r²SCAN gives Ni13As2 [P-1] a nickel 3d density of states at the Fermi energy per eV per nickel atom of 1.17, an arsenic 4s density of states at the Fermi energy per eV per arsenic atom of 0.080 and an arsenic 4p density of states at the Fermi energy per eV per arsenic atom of 0.27.
r2SCAN+U gives NiFe2O4 (nickel ferrite) [P4122] an enthalpy of formation of -1.60 eV atom⁻¹. Measurements on NiFe2O4 (trevorite, Fd-3m) find a formation enthalpy of -1070.5 kJ/mol, or -1.585 eV/atom (298 K).
r²SCAN predicts that Pt4Ca3Ba2 [P21/c] has an enthalpy of formation of -0.92 eV atom⁻¹.
r2SCAN+rVV10 predicts that ZrK4Te4 [P42/nmc] has a conduction-band effective mass of 3.90 m₀.
r²SCAN predicts that PtNi2Ti [Cmcm] has a CIE 1976 lightness of 84, an a* value of 2, a CIELAB b* of -1 and a colour coordinate C* (CIELAB) of 2.
r²SCAN predicts that GaCaSi [P-6m2] has a hyperbolic window width of 0.13 eV and an avg. Im ε_inter for λ from 800 to 2500 nm of 9.3.
r2SCAN+U shifted to the HSE06 gap gives ScCoF5 [C2/c] a refractive index (589 nm, 4° from c) of 1.48, a RI at 589 nm (along b) of 1.53 and an index of refraction at 589 nm approximately perpendicular to the bc-plane of 1.54.
r²SCAN gives YPdGa5 [P4/mmm] an yttrium 4d density of states at the Fermi energy per eV per yttrium atom of 0.42, a palladium 4d density of states at the Fermi energy per eV per palladium atom of 0.20, a gallium 4s density of states at the Fermi energy per eV per gallium atom of 0.089 and a gallium 4p density of states at the Fermi energy per eV per gallium atom of 0.25.
r²SCAN predicts that Al12Fe4Mg5Y5Si6 [P4/mmm] has an enthalpy of formation of -0.32 eV atom⁻¹.
r2SCAN+rVV10 predicts that CuS2F [C2221] has an ε2 at 3 eV excluding the intraband (Drude) term of 2.9 and an ε2 at 5 eV excluding the intraband (Drude) term of 2.4.
r²SCAN predicts that Fe8Zr3Mg [R3m] has a Zr 4d electron count per atom (filled states) of 3.2, an EF-referenced center of mass of the occupied Zr 4d partial DOS of -2.22 eV, a Fe 3d electron count per atom (filled states) of 6.8 and an EF-referenced center of mass of the occupied Fe 3d partial DOS of -2.33 eV.
r²SCAN gives Al3Fe4Ti [P4/mmm] a largest on-site spin moment (sphere-integrated) of 2.15 μB.
r2SCAN+rVV10 gives TlHg2Br [Cmcm] a small-sphere absorption in water over the 400–700 nm range of 9.1 μm²/μm³ and a small-sphere absorption in water over the 700–1350 nm range of 0.59 μm²/μm³.
r²SCAN gives ZnSm [Pm-3m] a Sm 5d electron count per atom (filled states) of 2.7, an EF-referenced center of mass of the occupied Sm 5d partial DOS of -1.66 eV, a Zn 3d electron count per atom (filled states) of 9.9 and an EF-referenced center of mass of the occupied Zn 3d partial DOS of -7.23 eV.
r2SCAN+U+rVV10 predicts that Cs2CdCrCl6 [I4/mmm] has a principal EFG component Vzz at the Cr site of -6.18 ×10²¹ V/m², an electric field gradient asymmetry η at the chromium nucleus of 0.00, a Cr NQCC (absolute value) of 22.4 MHz and a highest Cr NQR frequency of 11.2 MHz.
r²SCAN gives Zr3ScC4 [P2/c] an elastic stiffness constant C46 of 7.3 GPa.
r²SCAN gives La2MgAu3Ga4 [P-4m2] an enthalpy of formation of -0.72 eV atom⁻¹.
r²SCAN predicts that Zn2NbMg [P4/mmm] has an elastic stiffness constant C11 of 186 GPa, an elastic stiffness constant C12 of 50.0 GPa, an elastic stiffness constant C13 of 76.5 GPa, an elastic stiffness constant C33 of 117 GPa, an elastic stiffness constant C44 of 105 GPa and an elastic stiffness constant C66 of 36.3 GPa.
r²SCAN predicts that Cu3FrO2 [P-3m1] has a principal EFG component Vzz at the O site of 0.76 ×10²¹ V/m², an electric field gradient asymmetry η at the oxygen nucleus of 0.00, an O NQCC (absolute value) of 0.471 MHz and a highest O NQR frequency of 0.141 MHz.
r²SCAN gives MgSO3 [R-3] a principal EFG component Vzz at the Mg site of 1.04 ×10²¹ V/m², an electric field gradient asymmetry η at the magnesium nucleus of 0.89, a Mg NQCC (absolute value) of 4.99 MHz, a highest Mg NQR frequency of 1.34 MHz, a principal EFG component Vzz at the S site of -22.4 ×10²¹ V/m² and an electric field gradient asymmetry η at the sulfur nucleus of 0.01.
r2SCAN+U predicts that Cr2NbV3(PO4)6 [P1] has a V/N of 12.5 Å^3/atom.
r2SCAN+rVV10 predicts that Bi3Ba4 [I-43d] has a reflectance at 450 nm of 32 %, a reflectance at 550 nm of 34 %, a reflectance at 633 nm of 38 % and a reflectance at 650 nm of 36 %.
r²SCAN gives InPd2Ba2 [Cmmm] a G-modulus of 18.8 GPa, a modulus of elasticity in tension of 49.2 GPa, a Poisson's ratio of 0.31, a calculated density of 6.78 g/cm3, a bulk modulus of 42.1 GPa and a universal anisotropy index A^U of 0.49.
r²SCAN predicts that Zn8Ag3Y3 [Immm] has a nearest-neighbour Zn–Zn distance of 2.46 angstrom, a minimum Ag–Zn interatomic distance of 2.61 angstrom and a minimum Y–Zn interatomic distance of 3.04 angstrom.